Computed values

1. the reaction star-C4* → CCC* + C* on Al-terminated θ-CuAl2(001), star-C4: three bare carbon atoms around a fourth: RPBE//rev-vdW-DF2 (remark: the surface itself rearranges) transition-state energy relative to the adsorbed reactant 0.61 eV
2. silicon (100) surface, initially bare with p(2×2) buckled dimers, with 5.1 × 10¹⁴ F atoms/cm² adsorbed, reaction HF(g) → F(surface) + 1/2 H2(g), 1.18 nm² surface cell: HSE06//r2SCAN+rVV10 (remark: r2SCAN+rVV10 missed its lab check on metals) mean energy of reaction for building up this coverage from zero -1.87 eV
3. free pair of neutral rubidium and cadmium atoms, lowest state found, E(AB) − E(A) − E(B): scalar-relativistic PBE0 (remark: not checked against measurements) potential energy of interaction with the atoms 0.7 Å apart 893.4 eV, potential energy of interaction with the atoms 0.8 Å apart 545.7 eV, potential energy of interaction with the atoms 0.9 Å apart 334.0 eV, potential energy of interaction with the atoms 1 Å apart 209.8 eV, potential energy of interaction with the atoms 1.1 Å apart 136.1 eV, potential energy of interaction with the atoms 1.2 Å apart 90.83 eV
4. silicon carbide [P63mc, no. 186], As substituting for C at the (0001) single Shockley-type stacking fault, (4,2) in Zhdanov notation,, 6H polytype, Zhdanov notation read towards the Si face, charge state +1: HSE06 on r2SCAN geometries (remark: not checked against measurements) dopant segregation energy at the site closest to the fault plane, taken from the side of the polar fault with the lower dopant energy, negative values meaning segregation is favored 0.100 eV, dopant segregation energy at the most favorable site near the fault, taken from the side of the polar fault with the lower dopant energy, negative values meaning segregation is favored -0.031 eV
5. Cl at an interstitial site in amorphous In-Ga-Zn oxide (In:Ga:Zn = 2:1:1 at. ratio), at a site where it rests at charge -1 as a chloride ion, with Cl bonded to In at 2.62 Å, In at 2.65 Å, In at 2.77 Å, In at 2.96 Å, In at 2.97 Å, Fermi level at the conduction band minimum, against ½Cl2: DD-PBE0 (remark: a learned potential made the glass; not checked against measurements; one site in one model) E_f (q = -1) -0.53 eV
6. Rh monomer at a B step, the kind with triangular microfacets, on Rh(111): transition-state theory on r2SCAN+rVV10 with PBEsol's prefactor (remark: this method missed its lab check on barriers; the slab's magnetism may be an artefact) rate constant k(25 °C) per path for descent of the step by hopping 380 s⁻¹, rate constant k(100 °C) per path for descent of the step by hopping 33000 s⁻¹, rate constant k(250 °C) per path for descent of the step by hopping 5.4e+06 s⁻¹, rate constant k(400 °C) per path for descent of the step by hopping 9.1e+07 s⁻¹
7. gaseous ReS2⁻, triplet, anion of: rhenium disulfide: B2GP-PLYP-D3(BJ)//ωB97X-D3(BJ) (remark: the singlet is spin-contaminated, so the true gap is probably about twice this) E(singlet) − E(triplet) 0.28 eV
8. aqueous [Fe(C2H6NO)(H2O)4]²⁺, octahedral, sextet, ligand bound by 1 alcohol O and 1 amine N; ligand, in any protonation state: ethanolamine: B3LYP-D4/C-PCM with no outer waters max. harmonic vib. freq. 3813 cm-1
9. zinc-blende GaAs [F-43m], interstitial H, in the lowest form on its migration path: r²SCAN (remark: this method missed its lab check) P_min (q = -1, E_F at VBM), lowest principal value of the elastic dipole tensor P_ij (P > 0 for expansion) 0.6 eV, second-largest principal value of the elastic dipole tensor P_ij at q = -1 with the Fermi level at the valence band edge (positive sign for expansion) 1.8 eV, P_1 in the -1 charge state for E_F = E_v (elastic dipole principal values ordered P_1 ≥ P_2 ≥ P_3, positive for dilatation of the crystal) 1.8 eV
10. amorphous mixed oxide of indium, gallium and zinc in the atomic proportions 3:1:1, In atom (bonded to 6 O at 2.10 to 2.28 Å), melt-quench model no. 3, without defects: HSE06 on r2SCAN geometries (remark: such values missed their lab check, which had only other elements; a learned potential made the glass) ¹¹⁵In quadrupolar coupling constant C_Q -222 MHz
11. amorphous Al2O3 with 7.2 OH per nm², reaction WF6 → WF5* + F* at a full inhibitor layer of acetic acid (bound by AcOH + OH* → C2H3O2* + H2O; 5.4 per nm²), less one molecule per cell,, 1.11 nm² cell, gas at 10 Pa: transition-state theory on optB88-vdW//r2SCAN+rVV10 (remark: not checked against measurements; a higher saddle may lie on the way; a product has no bond to the surface, and might desorb; a surface atom is drawn up, over an unknown barrier; from a constrained structure, not a true saddle; one patch of a glass that a learned potential made; the reference layer relaxed to a lower form; the slab has a lower form; the top may be a constrained point on the way into the layer; with estimated vibrations) log10(r_net / s⁻¹) per site at 250 °C, competing reactions neglected -20.9, log10(r_net / s⁻¹) per site at 400 °C, competing reactions neglected -16.4, log10(r_net / s⁻¹) per site at 550 °C, competing reactions neglected -13.7
12. amorphous InGaZnO4, Ga atom (bonded to 5 O; to 6 O without the defect; 2.13 Å from the defect) at an O vacancy (charge +2; the missing O was bonded to 2 In and 1 Ga; nearest metals Ga at 2.1 Å, In at 2.5 Å, In at 2.5 Å, Ga at 2.6 Å and Ga at 3.3 Å): LAK on r2SCAN geometries (remark: such values missed their lab check; a learned potential made the glass) ⁷¹Ga NMR quadrupolar coupling parameter C_Q 17.4 MHz
13. a-Ga-Zn-O (cation ratio Ga:Zn = 1:5), O atom (neighbours Ga at 1.83 Å (which has 3 O), Ga at 1.91 Å (4 O), Zn at 2.09 Å (5 O); 2.64 Å from the defect) at an O vacancy (charge +1; the missing O was bonded to 1 Ga and 2 Zn; nearest metals Ga at 1.8 Å, Zn at 1.8 Å, Zn at 1.8 Å, Zn at 3.1 Å and Zn at 3.4 Å): r²SCAN (remark: a learned potential made the glass; this form is never the stable one in HSE06) site-projected s spin magnetisation (PAW sphere) 0.007 electrons, p-projected spin density integrated over the atomic PAW sphere 0.063 electrons
14. HF-treated bixbyite In2O3(111) (bare before treatment, 3.4 HF/nm² adsorbed), removal of one surface atom as InF3(g), 1.78 nm² surface cell: r2SCAN+rVV10 (remark: not checked against measurements; a rebuilt layer, which a real surface needn't reach; an upper bound) energy of removal at the most favourable site found, using surface ligands where any are needed 5.82 eV
15. bare Mo(110) surface, reaction MoCl5 → MoCl4* + Cl* at a full inhibitor layer of tris(dimethylamino)(methyl)silane (bound by SiMe(NMe2)3 → SiC5H15N2* + C2H6N*; 1.3 per nm²), 1.54 nm² slab cell, gas phase at 10 Pa: transition-state theory on rev-vdW-DF2//r2SCAN+rVV10 (remark: not checked against measurements; an upper limit; the inhibitors move aside, over an unknown barrier; with estimated vibrations) log10 of the reactive sticking coefficient at 400 °C -1.3
16. TiF4 on the (0001) face of low-quartz SiO2 bearing 9.7 geminal silanol groups per nm², molecularly adsorbed at 0.70 per nm²: r2SCAN+rVV10 min. d(Ti–O), adsorbate Ti to surface O 2.22 Å, shortest H-bond distance r(H···F), surface O-H donor 1.98 Å, largest Δd(Ti-F) on adsorption 0.105 Å
17. cubic boron nitride, arsenic-for-boron substitution (AsB), q = +2, n_def = 1 × 10²⁰ cm⁻³, no scattering by free carriers: HSE06 (partly with r2SCAN force constants) + T-matrix and Boltzmann transport (remark: the same calculation in r2SCAN missed its lab check on dopants that give free carriers; from a small supercell, whose images affect the defect strongly) lattice thermal conductivity κ_L at 300 K in the mass-only approximation for defect scattering 376 W/(m K)
18. an adlayer of CH3 on Al/Ir-terminated IrAl(110), 1.02 nm² cell: rev-vdW-DF2 Φ at 9.8 adsorbates per nm² 4.30 eV, Bader net charge per adsorbed species (mean) at 9.8/nm² -0.28 e, Φ at 10.8 adsorbates per nm² 4.19 eV, Bader net charge per adsorbed species (mean) at 10.8/nm² -0.30 e, Φ at 11.7 adsorbates per nm² 4.09 eV, Bader net charge per adsorbed species (mean) at 11.7/nm² -0.30 e
19. am-Ga2O3, O atom (bonded to 3 Ga; 2.83 Å from the defect) at interstitial H (charge +1; as a hydroxyl; nearest metals Ga at 2.5 Å, Ga at 2.6 Å, Ga at 2.9 Å, Ga at 3.0 Å and Ga at 3.3 Å): r²SCAN (remark: such values missed their lab check; a learned potential made the glass) ¹⁷O quadrupole coupling constant (C_Q) 5.17 MHz, electric field gradient asymmetry parameter 0.52
20. bare Ru(0001) surface, reaction Ru(dmbd)(CO)3 → Ru(dmbd)(CO)2* + CO* (Ru(dmbd)(CO)3 = tricarbonyl(2,3-dimethylbutadiene)ruthenium) at a full inhibitor layer of pyridine (bound by pyridine → pyridine*; 2.5 per nm²), 1.57 nm² supercell: rev-vdW-DF2//r2SCAN+rVV10 (remark: not checked against measurements; other bonds change too; the inhibitors move aside, over an unknown barrier) reaction energy to the adsorbed products, relative to the separated reactants -2.41 eV
21. W [Im-3m], jump of one solute Cu atom into a neighboring W vacancy, 2.74 Å jump with fractional vector 0.5, 0.5, 0.5: LAK + a wind-force scattering model (remark: the same calculation in r2SCAN missed its lab check; its sign is often wrong in transition metals) electromigration wind-force coefficient K, Z*_wind × ρ, with j parallel to the jump vector (negative = force in the direction of electron flow) -115 micro-ohm cm
22. baddeleyite-type hafnium oxide, hydrogen-hydrogen pair (H(i)–H(i)), spin magnetic moments of 1 and 0 μB in charge states +1 and 0, respectively, metastable in charge state 0: HSE (remark: one charge is never the lowest (negative U); a lower electronic state was found; such energies were too low in their lab check) vertical optical ionization energy, electron to the conduction band, initial charge state 0 1.02 eV
23. pristine Co(0001), ordered monolayer of the phosphonic acid C11H23O3P (R-PO(OH)2 → RPO3H* + ½ H2, R = undec-10-enyl), 3.17 molecules per square nanometre, with 1 in the computational cell: r2SCAN+rVV10 on rev-vdW-DF2 geometries (remark: this kind of calculation missed its lab check; such changes were mostly too negative) work function difference (coated minus uncoated) -0.99 eV
24. breaking of the Si-Ge bond in a cluster model of SiGe, Si(SiH3)2(OH)-GeH3, on reaction with F⁻ in the aqueous phase, 3 additional explicit water molecules, 1 M etchant, associative mechanism: ωB97M-V/SMD//B3LYP-D4 (remark: this method missed its lab check; rough, as its top isn't a saddle; a lower path may exist; ωB97M-V's barriers for Ge and SiGe are far above those from measured etch rates) Gibbs energy of activation at 25 °C taken as the largest increase from the reactants or any preceding minimum 54.9 kJ mol⁻¹, log10 of the reaction rate per bond in 1/s from the Eyring equation at 25 °C with 1 M etchant 3.2, common logarithm of the per-bond second-order rate constant k_2 in L mol⁻¹ s⁻¹ (Eyring theory, 25 °C, infinite dilution) 3.2